DFT results

compound; symmetry; system; method; result
TiWS2Se2; P-6m2, #187; -; DFT-LDA; calculated band gap 0.00 eV
HfPt5; F-43m, #216; pressurized to 10 GPa; GGA-PBEsol; near-Fermi-level density of states (DOS, window half-width ≈ 0.2 eV) 0.532 states/eV per atom
HfRhGe; P-62m, #189; +1.5% (10-10) biaxial strain; r²SCAN; cell volume per atom 16.5 A^3/atom
La2PbSnO6; R-3, #148; -; GGA-PBE; cell volume per atom 16.6 A^3/atom